DFT results

formula  space group  system  method  remark  result
BAlP$_{2}$  R3m, rhombohedral  (11$\bar{2}$0)-oriented surface, 7.0 Å thick layer  MACE-MPA-0 (machine-learned potential)  -  surface energy γ 0.41 J/m2
Pb$_{2}$AlNbO$_{6}$  P4/mmm, tetragonal  V$_{\mathrm{Pb}}^{0}$, 30-atom supercell, referenced to the pure elements  SevenNet-l3i5 (machine-learned potential)  -  ΔE$_{f}$ 3.61 eV
Mo3Ag  P2/m  neutral Ag-on-Mo antisite (14-fold site), 24-atom cell  GGA-PBEsol  -  density of states within about 0.4 eV of the Fermi energy 0.757 states/eV per atom
TiNiCd  P$\bar{6}$2m, hexagonal  V$_{\mathrm{Ti}}^{0}$, 27-atom supercell, referenced to the pure elements  SevenNet-0 (machine-learned potential)  doubtful: it relaxed to a cell whose proportions differ from the given one's by over 8%  ΔE$_{f}$ 0.49 eV
NbSTe  P-6m2  Bi substituting for S, 1 in 8  PBE+D3(BJ)  -  lattice constant a 3.471 Å; cell length c 12.92 Å; mean dopant–neighbour distance over the 3 closest atoms 2.921 Å; relative change in mean atomic volume 4.566 %
tetragonal WSi2  I4/mmm  -  WC  -  density of states within about 0.2 eV of the Fermi energy 0.090 states/eV per atom
TaNbCN  R3m  -  GGA-PBE  -  theoretical band-gap energy 0.00 eV
GaAl$_{6}$BP$_{8}$  P$\bar{4}$2m, tetragonal  V$_{\mathrm{P}}^{0}$ (next to 1 B), 32-atom supercell, referenced to the pure elements  MACE-MPA-0 (machine-learned potential)  -  ΔE$_{f}$ 2.68 eV